First-principles data

compound; symmetry; case; functional; remark; γ_surf [J m⁻²]
Sc2Rh3Ge5; Cmc21; (041)-oriented surface; r2SCAN meta-GGA; -; 1.27
InSbSe; Pnma; (101)-oriented surface; r2SCAN meta-GGA; -; 0.34
Sc3SiS2; Immm; (010) surface; r2SCAN meta-GGA; -; 0.75
AlB2-type ZrB2; P6/mmm; (11-20)-oriented surface; r2SCAN meta-GGA; -; 3.58
UNi2Si2; I4/mmm; (104) surface; r2SCAN meta-GGA; -; 1.79
Hf6Os7Al16; Fm-3m; (310)-oriented surface; r2SCAN meta-GGA; perhaps lowered by a distortion; 2.10
MgFeCo; Imma; (013)-oriented surface; r2SCAN meta-GGA; -; 1.75
YSb3Te6; R3m; (10-17)-oriented surface; r2SCAN+rVV10; -; 0.49
MgPd6Ga; Cmmm; (010) surface; r2SCAN meta-GGA; -; 1.46
Tb2Co3Ge5; Ibam; (101)-oriented surface; GGA-PBEsol; -; 1.32
Ta2Au; P42/mnm; (301)-oriented surface; r2SCAN meta-GGA; -; 2.42
Ge3SbTe6; P21/m; (10-1)-oriented surface; r2SCAN+rVV10; -; 0.25
YRu2O6; P-31m; (11-22) surface; r2SCAN meta-GGA; -; 1.27
RbPrO2; R-3m; (10-17)-oriented surface; r2SCAN meta-GGA; -; 0.59
MgHgSi2P4; I-4; (110)-oriented surface; r2SCAN meta-GGA; -; 0.81
Mn2FeGa3; Cmce; (001) surface; r2SCAN meta-GGA; -; 1.40
BeRh2O4; Pnma; (210)-oriented surface; r2SCAN+U; -; 2.18
Ta4GaSi; P4/mcc; (201)-oriented surface; r2SCAN meta-GGA; -; 2.77
BiSb; R3m; (11-20)-oriented surface; r2SCAN+rVV10; -; 0.66
HfZn3; P63/mmc; (11-20)-oriented surface; r2SCAN+rVV10; -; 1.74
AgSn4Se5; I4/m; (100)-oriented surface; r2SCAN+rVV10; -; 0.40
rock-salt TiN; Fm-3m; (100) surface; r2SCAN meta-GGA; -; 1.52
ErCdGa; P-62m; (11-21) surface; r2SCAN meta-GGA; -; 1.21
HfRhSi; Pnma; (101)-oriented surface; r2SCAN meta-GGA; -; 2.27